Calculated properties

SrBi3Fe3TiO12 (R3) by r2SCAN+U → n(Ti 3d) per atom summed over filled states 1.9, centre of gravity of the occupied Ti 3d states with respect to the top of the valence band -3.09 eV, n(O 2p) per atom summed over filled states 5.1, centre of gravity of the occupied O 2p states with respect to the top of the valence band -2.46 eV
CaLa2N2 (Immm, orthorhombic) by r2SCAN → n(La 5d) per atom summed over filled states 1.7, band center ε_5d − EF of occupied La states -2.47 eV, n(La 4f) per atom summed over filled states 0.2, band center ε_4f − EF of occupied La states -2.47 eV, n(N 2p) per atom summed over filled states 4.1, band center ε_2p − EF of occupied N states -2.93 eV
Fr3YS3 (C2/m) by r2SCAN+rVV10 → n(Y 4d) per atom summed over filled states 1.9, n(S 3p) per atom summed over filled states 5.1, centre of gravity of the occupied S 3p states with respect to the top of the valence band -0.72 eV
Zr3TaV8 (R3m) by r2SCAN → n(Zr 4d) per atom summed over filled states 3.2, band center ε_4d − EF of occupied Zr states -1.24 eV, n(Ta 5d) per atom summed over filled states 4.0, band center ε_5d − EF of occupied Ta states -1.34 eV, n(V 3d) per atom summed over filled states 4.0, band center ε_3d − EF of occupied V states -1.13 eV
Ba2AgGaSe5 (Cmc21) by r2SCAN+rVV10 → n(Ga 4p) per atom summed over filled states 1.8, n(Se 4p) per atom summed over filled states 4.8, centre of gravity of the occupied Se 4p states with respect to the top of the valence band -2.82 eV
Bi3TaO7 (P-1, triclinic) by r2SCAN → n(O 2p) per atom summed over filled states 5.0, centre of gravity of the occupied O 2p states with respect to the top of the valence band -2.72 eV
Y20Ge12C (P2/m) by r2SCAN → n(Y 4d) per atom summed over filled states 2.0, n(Ge 4s) per atom summed over filled states 1.4, band center ε_4s − EF of occupied Ge states -8.35 eV, n(Ge 4p) per atom summed over filled states 3.2, band center ε_4p − EF of occupied Ge states -2.13 eV, n(C 2p) per atom summed over filled states 3.3
Ti2MnNiPd2Al2 (P-4m2, tetragonal) by r2SCAN → n(Pd 4d) per atom summed over filled states 9.2, band center ε_4d − EF of occupied Pd states -4.61 eV, n(Al 3p) per atom summed over filled states 2.6, band center ε_3p − EF of occupied Al states -3.54 eV
KAlGeSe3 (P21/m, monoclinic) by r2SCAN+rVV10 → n(Se 4p) per atom summed over filled states 4.6, centre of gravity of the occupied Se 4p states with respect to the top of the valence band -2.98 eV
Mg2RhPd9 (P4/mmm, tetragonal) by r2SCAN → n(Rh 4d) per atom summed over filled states 8.2, band center ε_4d − EF of occupied Rh states -2.37 eV, n(Pd 4d) per atom summed over filled states 9.4, band center ε_4d − EF of occupied Pd states -2.63 eV
Mn3Co4Ga (I4/mmm, tetragonal) by r2SCAN → n(Ga 4p) per atom summed over filled states 2.8, band center ε_4p − EF of occupied Ga states -3.66 eV
MgRh2As (P4/mmm, tetragonal) by r2SCAN → n(Rh 4d) per atom summed over filled states 8.5, band center ε_4d − EF of occupied Rh states -2.75 eV, n(As 4s) per atom summed over filled states 1.7, band center ε_4s − EF of occupied As states -12.37 eV, n(As 4p) per atom summed over filled states 3.6, band center ε_4p − EF of occupied As states -5.20 eV
Sr2Pd3Sn4Bi (P-4m2, tetragonal) by r2SCAN → n(Pd 4d) per atom summed over filled states 9.4, band center ε_4d − EF of occupied Pd states -3.17 eV, n(Sn 5s) per atom summed over filled states 1.5, band center ε_5s − EF of occupied Sn states -7.44 eV, n(Sn 5p) per atom summed over filled states 2.9, band center ε_5p − EF of occupied Sn states -2.84 eV
RbLi2Br2Cl (Cmcm, orthorhombic) by r2SCAN+rVV10 → n(Rb 4p) per atom summed over filled states 6.0, centre of gravity of the occupied Rb 4p states with respect to the top of the valence band -9.08 eV, n(Br 4p) per atom summed over filled states 5.7, centre of gravity of the occupied Br 4p states with respect to the top of the valence band -0.75 eV, n(Cl 3p) per atom summed over filled states 5.8, centre of gravity of the occupied Cl 3p states with respect to the top of the valence band -2.07 eV
YCo2SiP (I4mm) by r2SCAN → n(Y 4d) per atom summed over filled states 2.3, band center ε_4d − EF of occupied Y states -3.20 eV, n(Co 3d) per atom summed over filled states 8.0, band center ε_3d − EF of occupied Co states -2.08 eV, n(Si 3p) per atom summed over filled states 3.0, band center ε_3p − EF of occupied Si states -3.91 eV
ScVPt2Sn2 (Pmn21, orthorhombic) by r2SCAN → n(Sc 3d) per atom summed over filled states 1.8, centre of gravity of the occupied Sc 3d states with respect to the top of the valence band -2.08 eV, n(V 3d) per atom summed over filled states 3.8, centre of gravity of the occupied V 3d states with respect to the top of the valence band -1.58 eV, n(Pt 5d) per atom summed over filled states 8.9, centre of gravity of the occupied Pt 5d states with respect to the top of the valence band -3.89 eV
TaNbGe2As2 (P4mm) by r2SCAN → n(Ta 5d) per atom summed over filled states 4.1, band center ε_5d − EF of occupied Ta states -3.21 eV, n(Nb 4d) per atom summed over filled states 4.3, band center ε_4d − EF of occupied Nb states -3.04 eV, n(Ge 4s) per atom summed over filled states 1.2, band center ε_4s − EF of occupied Ge states -9.74 eV
BaPd(NO2)4·H2O (P21/c, monoclinic) by r2SCAN → n(H 1s) per atom summed over filled states 0.3, centre of gravity of the occupied H 1s states with respect to the top of the valence band -7.63 eV, n(O 2p) per atom summed over filled states 4.5, centre of gravity of the occupied O 2p states with respect to the top of the valence band -4.19 eV
MnAg3Zn12 (P4/mmm, tetragonal) by r2SCAN → n(Mn 3d) per atom summed over filled states 5.9, band center ε_3d − EF of occupied Mn states -2.79 eV, n(Ag 4d) per atom summed over filled states 9.8, band center ε_4d − EF of occupied Ag states -5.78 eV, n(Zn 3d) per atom summed over filled states 10, band center ε_3d − EF of occupied Zn states -7.92 eV
SrNiBi3 (Pmn21, orthorhombic) by r2SCAN+rVV10 → n(Ni 3d) per atom summed over filled states 9.0, band center ε_3d − EF of occupied Ni states -1.96 eV, n(Bi 6s) per atom summed over filled states 1.9, band center ε_6s − EF of occupied Bi states -11.11 eV, n(Bi 6p) per atom summed over filled states 3.6, band center ε_6p − EF of occupied Bi states -2.87 eV
Li7N2At (R3m) by r2SCAN → n(N 2p) per atom summed over filled states 5.0, centre of gravity of the occupied N 2p states with respect to the top of the valence band -0.63 eV, n(At 6p) per atom summed over filled states 5.5, centre of gravity of the occupied At 6p states with respect to the top of the valence band -3.34 eV
Sr2NiP (R3m, rhombohedral) by r2SCAN+rVV10 → n(Ni 3d) per atom summed over filled states 9.1, band center ε_3d − EF of occupied Ni states -1.71 eV, n(P 3p) per atom summed over filled states 4.5, band center ε_3p − EF of occupied P states -3.37 eV
VZn2In (P4/mmm, tetragonal) by r2SCAN → n(In 5p) per atom summed over filled states 3.1, band center ε_5p − EF of occupied In states -3.81 eV
K3BP2 (C2/c, monoclinic) by r2SCAN+rVV10 → n(K 3p) per atom summed over filled states 6.0, centre of gravity of the occupied K 3p states with respect to the top of the valence band -14.32 eV, n(B 2p) per atom summed over filled states 2.6, n(P 3p) per atom summed over filled states 4.2, centre of gravity of the occupied P 3p states with respect to the top of the valence band -1.65 eV